Simulation summary

| Formula | Symmetry | lab value | Functional | Density [g/cm^3] | ΔE vs. competing phases [meV per atom] | Cohesive energy [eV atom⁻¹] |
|---|---|---|---|---|---|---|
| H2 N1 O3 Rb1 S1 | No. 61 | - | r²SCAN | 2.88 | 64 | 3.95 |
| magnesium metagermanate | #33 | MgGeO3 (ilmenite, R-3): density = 4.97 g/cm³ | r²SCAN | 5.24 | 100 | 5.07 |